- Co21In2B6 (space group Fm-3m): r²SCAN maximum local magnetic moment 2.13 μB, Js 1.14 T, abs(P(EF)) 53 %, energy by which FM order is favored over the best competing order 28 meV per magnetic atom
- ScZr2Bi (space group I-4): r²SCAN (remark: the magnetic order is undecided) maximum local magnetic moment 0.18 μB, Js 0.05 T, abs(P(EF)) 22 %, energy by which FM order is favored over the best competing order 2 meV per magnetic atom
- Ba8Mn8O21 (space group Pm): r²SCAN+U maximum local magnetic moment 3.19 μB, Js 0.00 T, energy by which FM order is favored over the best competing order -71 meV per magnetic atom
- CaHf2Ir3 (space group P4/mmm): r²SCAN (remark: the magnetic order is undecided) maximum local magnetic moment 0.08 μB, Js 0.01 T, abs(P(EF)) 7 %, energy by which FM order is favored over the best competing order 0.0 meV per magnetic atom
- MnRuSb6 (space group C2/m): r²SCAN (remark: the magnetic order is undecided) maximum local magnetic moment 3.46 μB, Js 0.17 T, abs(P(EF)) 16 %, energy by which FM order is favored over the best competing order 2 meV per magnetic atom
- Mn2Al (space group I4/mmm): r²SCAN maximum local magnetic moment 3.12 μB, Js 0.00 T, abs(P(EF)) 0.00 %, energy by which FM order is favored over the best competing order -41 meV per magnetic atom
- Ruddlesden-Popper Sr3Mn2O7: r²SCAN maximum local magnetic moment 2.41 μB, Js 0.00 T, energy by which FM order is favored over the best competing order -80 meV per magnetic atom
- AgCu8B8C31N32 (space group Cm): r²SCAN (remark: the magnetic order is undecided) maximum local magnetic moment 1.00 μB, Js 0.01 T, energy by which FM order is favored over the best competing order 0.0 meV per magnetic atom